First-principles data

Within r2SCAN ΔSCF on r2SCAN+rVV10 geometries, a surface O atom (bonded to H and Si, and to In of the adsorbate; donating an H bond to O; 0.2 Å below the adsorbate-free surface's top heavy atom) beside intact adsorbed InCl3 on (0001)-oriented crystalline SiO2 (α-quartz) with 9.7 geminal surface hydroxyls per nm² (coverage 0.70 per nm²) (remark: its lab check passed, but had no case like this) is found to have a binding energy Eb of the oxygen 1s level with respect to the vacuum level of the surface without adsorbates (calibrated to one measured line) of 538.79 eV, an O 1s binding energy shift relative to the substrate peak of 0.79 eV, an O 1s initial-state shift vs. the substrate line of 0.88 eV and an O 1s XPS shift due to final-state effects, measured from the substrate's own peak of -0.09 eV.